Calculations on Co10GeB3 [#225] with r²SCAN yield a V/N of 9.8 Å³ per atom.